cubic Fe2Rh (#227) by PET-OMat-S (machine-learned potential) → cell volume per atom 12.1 Å^3/atom